Calculated properties

crystal; symmetry; system; theory; remark; result; experimental value
Sn2SbCl; R-3m; (11-20) surface, 9.0 Å film; WC; doubtful: the gap is so narrow that the bands may be crossed or inverted; theoretical lowest direct band-gap energy E_dir 0.120 eV; -
tetrarooseveltite (bismuth arsenate); -; neutral Bi vacancy, supercell of 24 atoms; PBE0; doubtful: the moment doesn't fit the electron count, so bands are partly filled on this k-mesh; "theoretical widest band gap in the vicinity of the Fermi level 3.725 eV; theoretical energy gap between occupied and unoccupied states 0.000 eV; total magnetization of the cell 0.500 μB; largest on-site spin moment 0.160 μB"; -
Ga6Al12P3Si2As13; P3; far pair; DFT (PBE); doubtful: it includes the strain energy of another functional's geometry; pair interaction energy (negative = attractive) -0.131 eV; -
ordered Ga0.5Al0.5N; P3m1; (11-20) surface, 6.3 Å thick film; PBE+D3; -; theoretical bandgap energy 2.26 eV; -
ScAlCl6; R-3; substitutional Ge on the Al site, 1 in every 4 substituted; DFT (PBE); -; "total magnetization of the cell 0.907 μB; largest on-site spin moment 0.196 μB"; -
B20 CoSi; P213; (001) surface, 8.9 Å film; r2SCAN meta-GGA; -; work function Φ 4.54 eV; CoSi (P213): work function = 4.87 eV (polycrystal)
Al5GaAs3I3; Cm; -; PET-OMat-S (machine-learned potential); doubtful: it includes the strain energy of another functional's geometry; mixing enthalpy with respect to Cm Ga2AsI and Cm Al2AsI 1.771 meV/atom; -
InGaSb2; P1; Cd substituting for In (site 1 of 3), 1 in 6; PBE+D3(BJ); doubtful: it includes the strain energy of another functional's geometry; substitutional energy 0.48 eV; -
ordered Si0.5Sn0.5; P63mc; (11-20) surface, H-passivated thin film, t = 4.2 Å; DFT (PBEsol); -; surface formation energy with respect to the bulk and H2 molecules 0.298 J/m^2; -
NbBi; I41md; (110) surface, 5.5 Å thick film; HSE06 hybrid DFT; doubtful: the step to a band edge, which was taken from another method's bands, may not hold here; theoretical bandgap energy 0.00 eV; -
Na3SbSeS3; R3m; substitutional Mo on the Sb site, 1 in every 4 substituted; MACE-MPA-0 (machine-learned potential); -; substitutional energy -0.70 eV; -
TaSTe; R3m; sheet, 3 layers; PBE+D3(BJ); doubtful; work function Φ 4.80 eV; -
Li4NH (lithium nitride hydride); I41/a; (001) surface, 7.4 Å thick film; HSE06@PBE; -; VBM depth below vacuum 3.22 eV; -
VTaC2; P4/mmm; (110) surface, 8.6 Å thick film; DFT (PBEsol); -; "nearest-neighbor distance averaged over all atoms 2.061 angstrom; film thickness (nucleus to nucleus) 6.580 angstrom; shortest nearest-neighbor distance 1.929 angstrom"; -
HfZrBr2Cl6; P1; -; PBE+D3(BJ); -; mixing enthalpy with respect to P2 HfZrCl8 and P2 HfZrBr8 1.228 meV/atom; -
ZnS; Cmc21; -; DFT (PBEsol); -; "crystallographic density D_x 4.202 g/cc; nearest-neighbor distance averaged over all atoms 2.320 angstrom; S–neighbour distance averaged over the 4 closest atoms 2.321 angstrom"; ZnS (phase not stated): density = 4 g/cm³ (pigment)
SnO2 (tin dioxide); -; substitutional In on the Sn site in a sheet, dopant: In, 25%; HSE06 hybrid DFT; -; electron affinity (EA) 8.71 eV; -
ScSbSe2Te; R3m; two-dimensional structure, 1-layer slab; HSE06 hybrid DFT; doubtful; VBM depth below vacuum 5.96 eV; -
NbW3S4Se4; Cm; sheet, 2 layers; r2SCAN+D3(BJ); -; cleavage energy E_cl 0.50 J/m^2; -
Al2Cu; P-3m1; neutral interstitial O, supercell of 27 atoms; DFT (PBEsol); -; displacement d_max of the most displaced host atom 0.460 angstrom; -
MnO2 (manganese dioxide); -; film, in (100) orientation,, thickness: approx. 9 Å; r2SCAN meta-GGA; not the ground state; VBM depth below vacuum 7.20 eV; -
ordered Mg0.5Cd0.5Cl2; C2/m; -; GLLB-SC; -; effective mass of electrons 0.56 m_0; -
WMoS2Se2; P3m1; neutral Mo vacancy, supercell of 24 atoms; optB86b-vdW; doubtful: the moment doesn't fit the electron count, so bands are partly filled on this k-mesh; "total magnetization of the cell 0.915 μB; largest on-site spin moment 0.137 μB"; -
YScInN3; -; film, in (010) orientation,, around 7 Å in thickness, indices relative to the ordered structure's axes, outermost Y exchanged for Al; r2SCAN meta-GGA; -; theoretical bandgap energy 1.20 eV; -
Co2ZrSi2; I4/mmm; neutral Co vacancy, 25-atom cell; DFT (PBEsol); -; "average outward movement of the atoms coordinating the defect site -0.251 angstrom; displacement d_max of the most displaced host atom 0.253 angstrom"; -
LiRhAl2; I4/mmm; neutral Al-on-Li antisite defect, biaxial ε_∥ = +2% on (001), 32 atoms/cell; DFT (PBE); -; average DOS within approximately ±0.4 eV of the Fermi level 0.357 states/eV per atom; -
HfTiGe2Si2; F222; (110) surface, 8.6 Å thick film; DFT (PBEsol); -; work function Φ 4.07 eV; -
Fe3Co2Ni; P4/mmm; -; LAK; -; theoretical bandgap energy 0.00 eV; -
Pb3SnO4; Pm; two-dimensional structure, number of layers: 2; LAK; doubtful; VBM depth below vacuum 5.08 eV; -
rock-salt ZrC; Fm-3m; (001) surface, 14.1 Å film; DFT (PBE); -; work function Φ 4.04 eV; ZrC (Fm-3m): work function = 3.9 eV
Ag4CaCdN2I2; I4/mmm; -; PET-OMAD-S (machine-learned potential); -; atomic volume 19.2 A^3/atom; -
Cu2InAl3; Fmm2; neutral In-on-Al antisite (7-fold site), 36-atom cell, from the pure elements; DFT (PBE); doubtful; defect formation enthalpy ΔH_f 0.39 eV; -